## the reaction Rh(CF3C(O)CC(CF3)O)(CO)2* → Rh(CO)2* + CF3C(O)CC(CF3)O* on Rh(211)
harmonic transition-state theory on rev-vdW-DF2 results
remark: this method missed its lab check on barriers; the barrier may be too low, as DFT didn't follow the whole path
log10 of the forward rate constant in s⁻¹ (200 °C): 5.1
log10 of the forward rate constant in s⁻¹ (300 °C): 6.5
log10 of the forward rate constant in s⁻¹ (400 °C): 7.5
log10 of the backward rate constant in s⁻¹ (300 °C, per site at unit coverages): 7.0

## reaction NH* + O* → OH* + N* on Ir(100)
harmonic transition-state theory on optB88-vdW//rev-vdW-DF2 results
remark: the same calculation in rev-vdW-DF2 missed its lab check on barriers
log10 of the forward rate constant in s⁻¹ (200 °C, per site at unit coverages): 8.6
log10 of the forward rate constant in s⁻¹ (300 °C, per site at unit coverages): 9.3
log10 of the forward rate constant in s⁻¹ (400 °C, per site at unit coverages): 9.8
log10 of the backward rate constant in s⁻¹ (300 °C, per site at unit coverages): 11.1